First-principles data

- a-InGaZnO4, metal with a share of the trapped electrons at an O vacancy holding one H (charge -1; with two electrons trapped on metals): r2SCAN ΔSCF (remark: not checked against measurements; a learned potential made the glass; some sites may ionize in a larger cell; some sites include a lasting rearrangement of the glass; most sites are probably less stable than at charge +1) 1σ scatter in ΔEB(Zn 2p) over 19 sites where the atom is Zn 0.34 eV